Computed values

- 5-atom Cu cluster on clean Si(100), p(2×2) asymmetric-dimer reconstruction, no chemical reaction with the support: GGA-PBEsol (remark: the same calculation in r2SCAN+rVV10 missed its lab check; an atom lies within the surface; rests on an intact structure that is metastable against reacting with the surface) energy of the heaped or upright form less the flat-lying form 0.18 eV
- 4H-silicon carbide, substitutional Au on the C site (AuC), polytype 4H, h site of the C sublattice, defect charge +3: GGA-PBEsol (remark: from a small supercell, whose images affect the defect strongly) smallest eigenvalue of the on-site force-constant matrix of Au 15.6 eV/Å², intermediate principal value of the onsite force-constant tensor Φ_ii of the gold atom 15.6 eV/Å², largest eigenvalue of the on-site force-constant matrix of Au 16.0 eV/Å²
- bare copper(111), reaction RuCp2 → C10H9Ru* + H* (by C-H scission; RuCp2 = bis(cyclopentadienyl)ruthenium) at a full inhibitor layer of aniline (bound by aniline → C6H6N* + ½ H2; 5.4 per nm²), less one molecule per cell,, 1.48 nm² surface unit cell: r²SCAN+rVV10 TS bond length of the reacting C–H pair 1.99 Å, TS bond length of the reacting H–Cu pair 1.74 Å, TS bond length of the reacting C–Cu pair 2.07 Å
- amorphous In-Zn oxide (In:Zn = 1:1), O atom (bonded to 3 In and 1 Zn; 3.13 Å from the defect) at an O vacancy holding two H (charge 0; as two H on metals; the missing O was bonded to 4 In; nearest metals In at 2.1 Å, In at 2.2 Å, In at 2.2 Å, In at 2.3 Å and Zn at 3.5 Å): r²SCAN (remark: such values missed their lab check; a learned potential made the glass) ¹⁷O C_Q -3.83 MHz, electric-field-gradient (EFG) asymmetry η 0.65
- gaseous InCl(NMe3), name: chloro(trimethylamine)indium: ωB97M-V without VV10//ωB97X-D3(BJ) electric dipole moment 5.15 D
- gas-phase reaction Ga(dmap)3 → Ga(dmap)2 + dmap, dmap: 1-dimethylamino-2-propoxo: ωB97M(2)//PBE0-D3(BJ) (remark: not checked against measurements) bond dissociation energy at 298 K (as an enthalpy) 406.8 kJ/mol
- Co + Se system (two neutral atoms in free space), lowest-lying state found, measured from the free-atom dissociation limit: scalar-relativistic r²SCAN (remark: not checked against measurements; r2SCAN's free Co atom has a configuration that isn't the lowest in CCSD(T)) pair potential V(r) at r = 1.5 Å 5.462 eV, pair potential V(r) at r = 1.6 Å 1.520 eV, pair potential V(r) at r = 1.8 Å -2.380 eV, pair potential V(r) at r = 2 Å -3.522 eV
- Σ9(221)[11̄0] STGB in CsCl-type RuAl with S substituted for Ru, with 1.25 solute atoms per square nanometre: r²SCAN (remark: not checked against measurements) segregation energy at the most favorable site relative to the corresponding bulk RuAl site, negative if segregating -1.92 eV
- NO* on CoSi₂(111) (Si-terminated) with 2.7 O per nm² pre-adsorbed, 1.12 nm² surface supercell: optB88-vdW//rev-vdW-DF2 (remark: the same calculation in rev-vdW-DF2 missed its lab check on clean surfaces; the surface itself rearranges) adsorption energy (negative values indicate binding) -2.36 eV, adsorption energy difference from the bare surface (positive if weaker) -0.63 eV
- otherwise H-covered Si0.75Ge0.25(001)-2×1, strained to the lattice of Si (−1.0%), reaction Ge2H6(g) → GeH3* + GeH3* (dissociative adsorption; GeH3 goes to the Ge atom and GeH3 to the Si atom) at the two atoms of one dimer (bare Si and bare Ge), 2.36 nm² cell: ωB97M-V//r²SCAN+rVV10 (remark: not checked against measurements; one random arrangement of the alloy) reactant adsorption energy (negative if bound) -0.69 eV, E(product, best site found) − E(separated reactants) -2.53 eV
- gaseous PH2Cl, name: chlorophosphine: ωB97M-V without VV10//ωB97X-D3(BJ) electric dipole moment 1.46 D, rotationally averaged electronic polarisability in the static limit 6.33 Å³
- zinc-blende boron arsenide, Si in an interstitial position (Siᵢ): DD-RSH-CAM (remark: a lower state may be missing; this method missed its lab check) q_max (stable charge states) 2 e, lower end of the stable charge-state range -1 e
- bare Rh(111), Al atom (in C4H10AlO; bonded to O and C, and to 2 Rh of the surface) of reacted AlMe2(OiPr) (split into C4H10AlO (on Rh) and CH3 (on Rh)), coverage 1.01 per nm²: r²SCAN+rVV10 (remark: other products may be lower) Al–O bond length 1.78 Å, Al–C bond length 1.96 Å, aluminum–rhodium bond distance to the surface 2.48 Å, height relative to the topmost heavy atom of the surface before adsorption 2.1 Å
- hydrogenated amorphous silicon carbonitride (SiCN:H) with 39% H (modelled as Si36N22C28H54), reaction Si-H + H2O → Si-OH + H2 of one molecule with one Si-H bond, at one 1.49 Å bond picked as typical, with the attacked Si bonded to 1 H and 3 C, and the leaving H to 1 Si: r²SCAN on r²SCAN+rVV10 geometries (remark: the same calculation in r2SCAN+rVV10 missed its lab check on reaction energies; the glass is a bond-switching model) ΔE_rxn (vs. free molecule + empty glass, by-product removed to the gas phase, negative = favourable) -0.96 eV
- amorphous oxide with a metal composition of In:Ga:Zn = 3:2:1, O atom (bonded to 1 In, 1 Ga and 1 Zn; 3.19 Å from the defect) at an O vacancy holding two H (charge +2; as one H on metal and a hydroxyl; the missing O was bonded to 2 In and 1 Zn; nearest metals In at 1.9 Å, Zn at 2.3 Å, In at 2.6 Å, Ga at 2.9 Å and Ga at 3.3 Å): r²SCAN (remark: not checked against measurements; a learned potential made the glass; without the cell's charged background, about 0.2 eV higher per unit of positive charge; with the core hole its sign may differ) initial-state chemical shift of the O 1s binding energy from its mean in the defect-free film -0.23 eV, initial-state O 1s core-level binding energy shift relative to the same atom in the defect-free structure 0.17 eV
- bare, unpassivated (100) TiN, surface Ti atom (bonded to 5 N, and to N of the adsorbate; 0.1 Å below the adsorbate-free surface's top heavy atom) beside intact adsorbed BuNH2, coverage = 0.86/nm2: PBEsol ΔSCF on r²SCAN+rVV10 geometries (remark: its lab check passed, but had no case like this; its calibration, in a metal, may not carry over) Ti 2p3/2 core-level binding energy relative to E_F (calibrated against one experimental peak) 454.87 eV
- bare, unpassivated (110) NiAl, Ti atom (bonded to 4 I, and to Ni of the surface) of intact adsorbed TiI4, coverage = 1.08/nm2: r²SCAN on r²SCAN+rVV10 geometries (remark: at best metastable, as a reacted form is lower) Bader charge on Ti in the ground state 1.48 e, q_Bader(Ti) with the core hole (hole charge included) 1.09 e, core-hole-induced increase in the adsorbate's Bader electron count (overestimates CT) 1.26
- 0.50 ML O/Mo(110) in the (2×1) phase (3-fold hollow sites), reaction SiMe3(NMe2) → C5H14NSi* + H* (by C-H scission, on the surface's metal atoms; SiMe3(NMe2) = (dimethylamino)trimethylsilane), 1.12 nm² surface unit cell: r²SCAN+rVV10 (remark: not checked against measurements) energy of the adsorbed products relative to the separated reactants, with surface annealing -0.57 eV
- a-SiO₂ (4.1 OH/nm²), reaction O-H* + RuCp2 → O-Ru(C5H5)* + CpH (RuCp2 = bis(cyclopentadienyl)ruthenium) at a full inhibitor layer of butylphosphonic acid (bound by BuPO3H2 + OH* → PC4H10O3* + H2O; 3.4 per nm²), less one molecule per cell,, 1.45 nm² surface unit cell: r²SCAN+rVV10 (remark: not checked against measurements; one patch of a glass that a learned potential made; the separated products may be too high; the slab has a lower form) ΔE_rxn (separated reactants → separated products) 2.03 eV
- Ir (Fm-3m), in tension along [110], other stresses relaxed: GGA-PBEsol tensile stress (true) at 1% extension 5.93 GPa, tensile stress (true) at 2.5% extension 13.6 GPa, tensile stress (true) at 5% extension 23.4 GPa, tensile stress (true) at 7.5% extension 29.5 GPa
- wurtzite AlN with Y on 4.17% of the cation sites, stress-free, one quasi-random Al46Y2N48 cell: r²SCAN (remark: the same calculation in r2SCAN+rVV10 missed its lab check) electromechanical coupling coefficient k_t² 7.3 %
- (OH + H)/Ge(100)-(2×1) with one pair on every dimer and all pairs oriented alike along the row, band of the bend of OH bonded to Ge (3 modes per cell) at the reacting site before the step O-H* + Hf(NEtMe)4 → O-Hf(NEtMe)3* + HNEtMe, 1.3 nm² supercell: r²SCAN+rVV10 (remark: not checked against measurements; this method's intensities are noisy on Si and Ge, and weak ones by twofold or more) per-cell infrared absorption intensity for light polarized normal to the surface 99 km/mol
- polar orthorhombic (Pca21) HfO2 with Al on 3.12% of the cation sites and Nb on 3.12% of the cation sites, stress-free, one quasi-random Hf30AlNbO64 cell, single domain, axis 1 the long one and 3 along the polarization as counted from fluorite: GGA-PBEsol (remark: not checked against measurements) piezoelectric charge coefficient (d33) -2.0 pm/V, piezoelectric charge coefficient (d31) -4.0 pm/V, piezoelectric charge coefficient (d32) -1.8 pm/V, piezoelectric charge coefficient (d15) -3.7 pm/V, piezoelectric charge coefficient (d24) 8.2 pm/V, d33,f with in-plane substrate clamping, along c -3.69 pm/V
- gas-phase dissociative ionization e⁻ + WCl5(SMe2) → WCl4(SMe2)⁺ + Cl + 2 e⁻: ωB97M-V//ωB97X-D3(BJ) (remark: not checked against measurements) 0 K thermochemical threshold energy 10.15 eV